Simulation summary

ScFeGe (P4/nmm), Pt substituting for Fe, 1 in 8 by HSE => electronic density of states near the Fermi level (within about 0.4 eV) 0.354 states/eV per atom, spin polarization around the Fermi energy -38.44 %, M_tot per cell 20.17 μB, largest local magnetic moment (spin contribution) 3.038 μB
monoclinic Ga3SiCPN2 (Pm, No. 6) by GGA-PBEsol => hole conductivity effective mass (directional harmonic mean) 0.377 mₑ, Voigt–Reuss–Hill shear modulus 92.10 GPa, Hill Young's modulus E_H 230.0 GPa, maximum zone-centre phonon frequency ω_max of the modelled cell 684.9 cm⁻¹, mixing energy relative to Ga3SiCN3 and Ga3SiCP3 in the Pm structure 140.0 meV per atom, Hill-averaged Poisson ratio 0.249
K3Ag3As2 (R-3m), Si substituting for As, 1 in 8 by r²SCAN => M_tot per cell 1 μB, largest local magnetic moment (spin contribution) 0.152 μB
orthorhombic Sc4Sb3Te (Cmmm, No. 65), Y replacing Sc (Y_Sc) (next to 5 Sb and 1 Te), 1 out of 16 by GGA-PBEsol => electronic density of states near the Fermi level (within about 0.4 eV) 0.342 states/eV per atom
trigonal GaIrSrO6 (P312, No. 149) by EV93 => electronic density of states near the Fermi level (within about 0.2 eV) 0.745 states/eV per atom
Fe2P2O7 (C2/m) by r²SCAN => separation of the closest pair of atoms 1.520 Å
cubic Sn2Zn (Fm-3m, No. 225), neutral Sn self-interstitial (Sn_i), supercell of 24 atoms, under tin-rich conditions by r²SCAN (remark: doubtful) => ΔE_f 2.00 eV
trigonal HgCdBeS3 (P3m1, No. 156), neutral Hg monovacancy (V_Hg), 24-atom supercell, referenced to the pure elements by AM05 (remark: doubtful: it includes the strain energy of another functional's geometry) => ΔE_f 2.19 eV